Within ωB97X-D3(BJ), the gas-phase ligand-exchange TS for RhCl(PF3)2 + SiH(CH3)3 → RhH(PF3)2 + SiCl(CH3)3 (singlet pathway, elementary step 2 of 2) is found to have a Rh-Cl distance (bond that the reaction breaks) of 2.35 Å, a Rh-Cl Mayer bond order (bond that the reaction breaks) of 0.57, a Si-H distance (bond that the reaction breaks) of 3.03 Å, a Si-H Mayer bond order (bond that the reaction breaks) of 0.02, a Rh-H distance (bond that the reaction forms) of 1.61 Å and a Rh-H Mayer bond order (bond that the reaction forms) of 0.79.